## solid Al2(C7H16NO)2(tBu)4 (C7H16NO has SMILES CC(C)(C)NCCC[O-]), hypothetical molecular crystal isostructural with the Ga analogue, space group C2/c, 4 f.u. per primitive cell, ordered approximation to a disordered crystal
rev-vdW-DF2 results
mean Al-O bond length: 1.875 Å
mean Al-C bond length: 2.019 Å
shortest intermolecular H-H contact: 2.22 Å
shortest intermolecular C-H contact: 2.81 Å
shortest intermolecular C-C contact: 3.56 Å